{"compound": "H2S adsorbed on amorphous SiO2 with 4.1 F per nm²", "system": "coverage 0.69 per nm², intact", "method": "r2SCAN+rVV10", "remark": "one small patch, and a learned potential made the glass; the surface is metastable, as it has a lower form", "minimum nonbonded S(ads)···O(surf) distance [Å]": 3.14, "largest S-H bond length change, adsorbed minus free molecule [Å]": 0.001}